Calculated properties

crystal	space group	system	functional	result
BaSiSe3	C2/m	(001) surface, 10.7 Å film	DFT-r2SCAN	ionization potential 5.21 eV
rhombohedral cesium calcium iodide (CsCaI3)	R-3c	(10-10) face, 7.5 Å film	DFT-HSE06	calculated smallest direct gap 4.549 eV